Calculated properties

* 4H-silicon carbide, C on the Si site next to C on the Si site, 4H polytype, charge +1, spin 1/2, on the quasi-cubic site of Si and the quasi-cubic site of Si, about C1 symmetry, nucleus: Si with 4 C at 1.86 to 1.91 Å, 1.91 Å from the atom with the most spin: HSE06 (remark: the isotropic part lacks core polarization) isotropic ²⁹Si hyperfine coupling a 31.9 MHz, axial ²⁹Si hyperfine coupling b (A∥ = a + 2b) 1.59 MHz
* Si (silicon), substitutional Au atom next to a substitutional Ga atom, charge 0, spin 1, about C3v symmetry, nucleus: Si with 4 Si at 2.36 to 2.37 Å, 5.82 Å from the atom with the most spin, mean of 3 alike: PBEsol on HSE06 geometries (remark: the ground state is unsure; the isotropic part lacks core polarization) isotropic ²⁹Si hyperfine coupling a -5.09 MHz, axial ²⁹Si hyperfine coupling b (A∥ = a + 2b) -1.36 MHz